{"formula": "tetragonal CaTiN2", "sg": "P4/nmm", "case": "(001) facet", "xc": "r2SCAN+rVV10", "surface energy per unit area [J/m²]": 1.2}
{"formula": "defect chalcopyrite ZnGa2Se4", "sg": "I-4", "case": "(100) surface", "xc": "r2SCAN+rVV10", "surface energy per unit area [J/m²]": 0.7}
{"formula": "tetragonal Hf4AlSi", "sg": "I422", "case": "(110) facet", "xc": "r2SCAN+rVV10", "surface energy per unit area [J/m²]": 2.7}
{"formula": "triclinic CaRuO4", "sg": "P-1", "case": "(110) facet", "xc": "DFT-r2SCAN", "surface energy per unit area [J/m²]": 0.6}
{"formula": "tetragonal ErNi2Si2", "sg": "I4/mmm", "case": "(105) facet, spin polarisation off", "xc": "DFT-r2SCAN", "surface energy per unit area [J/m²]": 1.8}
{"formula": "orthorhombic K3AuSn4", "sg": "Pmmn", "case": "(010) facet", "xc": "r2SCAN+rVV10", "surface energy per unit area [J/m²]": 0.3}
{"formula": "CsCl-type thallium chloride", "case": "(321) facet", "xc": "DFT-r2SCAN", "surface energy per unit area [J/m²]": 0.2}
{"formula": "MnCu3", "sg": "Pm-3m", "case": "(100) surface", "xc": "DFT-r2SCAN", "surface energy per unit area [J/m²]": 1.6}
{"formula": "ReAlGe", "sg": "P4/nmm", "case": "(001) surface", "xc": "DFT-r2SCAN", "surface energy per unit area [J/m²]": 1.6}
{"formula": "orthorhombic calcium thiogallate", "sg": "Fddd", "case": "(113) facet", "xc": "DFT-r2SCAN", "surface energy per unit area [J/m²]": 0.5}
{"formula": "hexagonal Ba3Sr3As2N2", "sg": "P63/mmc", "case": "(11-20) facet", "xc": "r2SCAN+rVV10", "surface energy per unit area [J/m²]": 0.7}
{"formula": "monoclinic Sb(N3)Cl4", "sg": "P21/c", "case": "(11-2) facet", "xc": "r2SCAN+rVV10", "surface energy per unit area [J/m²]": 0.1}
{"formula": "BaAlGeF", "sg": "P4/nmm", "case": "(102) surface", "xc": "DFT-r2SCAN", "surface energy per unit area [J/m²]": 0.6}
{"formula": "tetragonal MgHgGe2P4", "sg": "I-4", "case": "(001) facet", "xc": "DFT-r2SCAN", "remark": "may be polar", "surface energy per unit area [J/m²]": 0.8}
{"formula": "trigonal Cd3TeSe2", "sg": "P3m1", "case": "(10-11) facet", "xc": "r2SCAN+rVV10", "surface energy per unit area [J/m²]": 0.5}
{"formula": "orthorhombic Cu2MgIn2S5", "sg": "C2221", "case": "(111) facet", "xc": "DFT-r2SCAN", "remark": "may be polar", "surface energy per unit area [J/m²]": 0.6}
{"formula": "orthorhombic Sr2Cu5Al5", "sg": "Cmmm", "case": "(101) facet", "xc": "DFT-r2SCAN", "surface energy per unit area [J/m²]": 1.2}
{"formula": "tetragonal Hf3SiO8", "sg": "I-42m", "case": "(112) facet", "xc": "r2SCAN+rVV10", "surface energy per unit area [J/m²]": 1.9}
{"formula": "orthorhombic Mn3Al2B2", "sg": "Cmmm", "case": "(170) facet", "xc": "DFT-r2SCAN", "surface energy per unit area [J/m²]": 2.2}
{"formula": "YZrB4", "sg": "P6/mmm", "case": "(10-12) surface", "xc": "DFT-r2SCAN", "surface energy per unit area [J/m²]": 2.4}
{"formula": "cubic aluminum antimonide", "case": "(100) facet", "xc": "DFT-r2SCAN", "surface energy per unit area [J/m²]": 0.9}
{"formula": "monoclinic NbMo4", "sg": "C2/m", "case": "(010) facet", "xc": "DFT-r2SCAN", "surface energy per unit area [J/m²]": 2.9}
{"formula": "antiperovskite Y3TlC", "case": "(210) facet", "xc": "DFT-r2SCAN", "surface energy per unit area [J/m²]": 1.5}
{"formula": "trigonal TlHfTe2", "sg": "P-3m1", "case": "(10-12) facet", "xc": "r2SCAN+rVV10", "surface energy per unit area [J/m²]": 0.5}
{"formula": "cubic CaGa5O8", "sg": "F-43m", "case": "(100) facet", "xc": "DFT-r2SCAN", "remark": "perhaps lowered by a distortion", "surface energy per unit area [J/m²]": 0.4}
{"formula": "orthorhombic CsCuO", "sg": "Cmcm", "case": "(100) facet", "xc": "r2SCAN+U", "surface energy per unit area [J/m²]": 0.2}
{"formula": "Rb2Zn3O4", "sg": "C2/c", "case": "(221) surface", "xc": "DFT-r2SCAN", "surface energy per unit area [J/m²]": 0.6}
{"formula": "orthorhombic Sr2Al6O11", "sg": "Pnnm", "case": "(001) facet", "xc": "r2SCAN+rVV10", "surface energy per unit area [J/m²]": 1.9}
{"formula": "tetragonal Hf3P", "sg": "P42/n", "case": "(211) facet", "xc": "DFT-r2SCAN", "surface energy per unit area [J/m²]": 2.0}
{"formula": "tetragonal Ba5Bi2O2", "sg": "P4/mmm", "case": "(101) facet", "xc": "DFT-r2SCAN", "surface energy per unit area [J/m²]": 0.5}
{"formula": "rhombohedral In3S", "sg": "R-3m", "case": "(10-17) facet", "xc": "r2SCAN+rVV10", "surface energy per unit area [J/m²]": 0.5}
{"formula": "orthorhombic YGe2", "sg": "Cmmm", "case": "(131) facet", "xc": "DFT-PBEsol", "surface energy per unit area [J/m²]": 0.9}